Computed values

Ag3AlGa2S5Se [No. 1] was studied in DFT-HSE06, where its calculated minimum direct energy gap equals 2.411 eV.
HfSe6TiZr [No. 149] (+0.5% equibiaxial strain in (0001)) was studied in HSE06+D3, where its calculated minimum direct energy gap equals 1.410 eV, its elastic strain energy equals 0.440 meV per atom and its mean in-plane stress σ∥ (positive = tensile) equals 0.692 GPa.
Within TASK, ordered AlP0.5As0.375Sb0.125 [No. 156] is found to have a calculated minimum direct energy gap of 1.674 eV.
ordered Be2ZnSe2.5Te0.5 [No. 156] (+1% equibiaxial strain in (0001)) was studied in evGW0@r2SCAN, where its calculated minimum direct energy gap equals 3.449 eV.
Within HSE06+D3(BJ), C10H6O6 [No. 15] (pressurized to 1 GPa) is found to have a calculated minimum direct energy gap of 3.195 eV.
Within DFT (LDA), Br6CdSn [No. 148] (in the CdOsBr6 lattice) is found to have a calculated minimum direct energy gap of 0.858 eV.
double perovskite Ba2MoO6Zn was studied in r2SCAN+rVV10, where its calculated minimum direct energy gap equals 2.716 eV.
As2BGa [No. 160] was studied in DFT (LDA), where its calculated minimum direct energy gap equals 0.334 eV.
A two-dimensional (2D) nanosheet of ordered As2S1.5Te1.5 (+3% in-plane biaxial strain) was studied in DFT (LDA), where its calculated minimum direct energy gap equals 0.947 eV.
KInAs [C2/m] was studied in DFT-PBEsol, where its calculated minimum direct energy gap equals 0.605 eV.
Within HSEsol, BiCa2O6Sc [No. 225] (in the Sr2ScBiO6 lattice) is found to have a calculated minimum direct energy gap of 4.013 eV.
Na2ZrSeO6 [R-3] (-1% biaxial strain in the (0001) plane) was studied in DFT-PBEsol, where its calculated minimum direct energy gap equals 1.955 eV.
Al3As2B4P5 [No. 44] (+1.5% equibiaxial strain in (010)) was studied in DFT-HSE06, where its calculated minimum direct energy gap equals 0.837 eV.
Within DFT-HSE06, ordered Cd0.4Hg0.2Zn0.4Te [No. 160] is found to have a calculated minimum direct energy gap of 1.117 eV.
CdInAlSe4 [I-4] was studied in CAM-B3LYP, where its calculated minimum direct energy gap equals 4.830 eV.
C20H16Br2 [P-1] (at 6 GPa) was studied in DD-r2SCANH, where its calculated minimum direct energy gap equals 4.892 eV.